DFT results

pyrite-type CdSe2 | r²SCAN+rVV10 | volume: 24.4 Å³ per atom
Hf3Cu4 (#139) | r2SCAN | volume: 15.8 Å³ per atom
BiInO4 (Cmmm) | HSE06 | volume: 13.2 Å³ per atom
CaVP2O7 (#2) | r²SCAN+U | volume: 11.7 Å³ per atom